First-principles data

rev-vdW-DF2 predicts that HCN(ads) on W(110) has a minimum adsorbate–surface C–W distance of 2.20 angstrom, a minimum adsorbate–surface N–W distance of 2.01 angstrom, a carbon–hydrogen bond length in the adsorbate of 1.10 angstrom and a carbon–nitrogen bond length in the adsorbate of 1.39 angstrom.